First-principles data

Compound & Space group & System & Theory & Result \\
\hline
Nb1 S1 Se7 W3 & P3m1, #156 & uniaxial strain ∥ [1-100]: -1% & PBE+D3(BJ) & electronic density of states near the Fermi level (within about 0.4 eV) 0.221 states/eV per atom; strain energy 1.173 meV atom⁻¹; σ (uniaxial, tension positive) -1.801 GPa \\
ordered WSe0.25Te1.75 & Pm, #6 & (001) plane strained biaxially by +3% & DFT-r2SCAN & electronic density of states near the Fermi level (within about 0.4 eV) 0.288 states/eV per atom \\
Hf1 Mo2 O8 Zr1 & C222, #21 & - & DFT-r2SCAN & electronic density of states near the Fermi level (within about 0.4 eV) 0.258 states/eV per atom; spin polarization near the Fermi level 92.21 %; maximum local spin moment 1.157 μB \\
Ti3Ta3Al2C4 & P-3m1 & -1.2% biaxial strain in the (0001) plane & DFT-PBE & electronic density of states near the Fermi level (within about 0.4 eV) 0.285 states/eV per atom; strain energy 5.339 meV atom⁻¹; average in-plane normal stress (+ tensile, − compressive) -5.367 GPa \\